First-principles data

Co1 Pd1 (R$\bar{3}$m, no. 166), (1,1) superlattice / PBEsol / volume 13 Å³ per atom
Ge2 S1 Se1 Sn2 Te2 (Pm, no. 6), (1,1) superlattice / r²SCAN (remark: doubtful: it includes the strain energy of another functional's geometry) / formation energy -0.2 eV per atom
Al1 Ga1 In1 O6 Sc1 (R3, no. 146), (2,2) superlattice / LDA / calculated band gap 3.3 eV
Ge1 S1 Se1 Sn1 (Pm, no. 6), (3,3) superlattice / CHGNet 0.3.0 (machine-learned potential) (remark: doubtful: it relaxed to a cell whose proportions differ from the given one's by over 8%) / volume 25 Å³ per atom
ordered In$_{0.5}$Ga$_{0.5}$Sb (P3m1, no. 156), (4,4) superlattice / PBEsol / volume 32 Å³ per atom
Cd3 Se2 Te2 Zn1 (Pm, no. 6) / PET-OMAD-S+D3(BJ) (machine-learned potential) / bulk modulus 52 GPa
O1 Tl2, 2D sheet, double layer, interlayer rotation 180°, Tl–Tl eclipsed across the interface / PBEsol / binding energy of the two layers 0.059 J/m²
C, 2D sheet, bilayer, parallel stacking, C above a hollow site / LDA / binding energy of the two layers 0.150 J/m²
ordered Sn$_{0.25}$Si$_{0.375}$Ge$_{0.375}$ (Pm, no. 6), (1,1) superlattice / PBE / calculated band gap 0.0 eV
MoSTe, sheet, two layers, parallel, S over Mo / HSE06 (remark: doubtful) / electron affinity 3.2 eV
cubic BaCl$_{2}$ (Fm$\bar{3}$m, no. 225) / PBE / longitudinal speed of sound in a polycrystal 3.636 km/s / transverse speed of sound in a polycrystal 1.851 km/s / elastic Debye temperature 191.4 K
CdMg3Se2S2 (Cm), 1 + 1 superlattice / PBE+D4 / volume 25 Å³ per atom
Sr2SeS (P4/mmm), 1 + 1 superlattice / LDA / hole mass (harmonic mean over directions) 0.418 m_e
O3 P1 V1, 2D sheet, 2L, θ = 0°, O aligned over a deeper O atom / r2SCAN+rVV10 (remark: doubtful: the cells may be in different spin or electronic states, so their differences needn't come from the stated change) / electron affinity 3.8 eV
TaS2, sheet, two layers, parallel, S over a deeper S / rev-vdW-DF2 / density of states within about 0.2 eV of the Fermi level 0.516 states/eV per atom / binding energy of the two layers 0.423 J/m²
Pd1 Pt1 Te2 (P2$_{1}$/m, no. 11) / LDA / calculated band gap 0.0 eV
ZrSnSe2S2 (Cmm2), 4 + 4 superlattice / PBE (remark: doubtful: it includes the strain energy of another functional's geometry) / formation energy -0.7 eV per atom
F2 Nb1 O4 Ta1 (Pmma, no. 51), (2,2) superlattice / PBEsol / formation energy -2.9 eV per atom
ordered Mg$_{0.5}$Zn$_{0.5}$Se (Pmc2$_{1}$, no. 26), (3,3) superlattice / PBEsol / calculated band gap 1.8 eV
Pb1 S1 Se1 Sn1 (Pmn2$_{1}$, no. 31), (4,4) superlattice / HSE06@PBE / calculated band gap 0.8 eV
LaGe2 (P6/mmm) / PBE+D3(BJ) / density of states within about 0.4 eV of the Fermi level 0.602 states/eV per atom
ordered GaSe$_{0.5}$S$_{0.5}$, 2D sheet, double layer, interlayer rotation 180°, S at the Se top site / PBE+D3+SOC (remark: doubtful) / ionization energy 5.5 eV
Br1 N1 Zr1, 2D sheet, double layer, interlayer rotation 180°, Br at the N top site / HSE06 / calculated smallest direct gap 3.135 eV
Ge4 S2 Se1 Te1 (Pm, no. 6), (2,2) superlattice / PBEsol (remark: doubtful: the gap is so narrow that the bands may be inverted) / hole mass (harmonic mean over directions) 0.087 m_e
N2 W1 Zr1 (P$\bar{3}$m1, no. 164), (1,1) superlattice / PBEsol / formation energy -1.0 eV per atom
Mg1 Se4 Sn2 Zn1 (Pm, no. 6), (1,1) superlattice / PBEsol / density 5.022 g/cm³ / mean distance to the nearest neighbour 2.574 Å / lattice constant a 4.058 Å / lattice constant b 4.214 Å / lattice constant c 12.43 Å / β of the conventional cell 90.84 °
As2 Ga3 P1 (I$\bar{4}$m2, no. 119) / MACE-MPA-0 (machine-learned potential) / volume 23 Å³ per atom
Ni4GeSi3 (Pm) / MACE-MPA-0 (machine-learned potential) / formation energy -0.5 eV per atom
Cr2 Se2 Te1, 2D sheet / HSE06 (remark: doubtful) / electron affinity 5.1 eV
Mg3 S1 Se5 Zn3 (Cm, no. 8), (2,2) superlattice / r²SCAN / hole mass (harmonic mean over directions) 0.457 m_e
C2 N2 Nb1 Ta1 W2 (Pmm2, no. 25), (3,3) superlattice / PBEsol / volume 10 Å³ per atom
Ni2SnBi (P-6m2), 3 + 3 superlattice / MACE-MPA-0 (machine-learned potential) / formation energy -0.1 eV per atom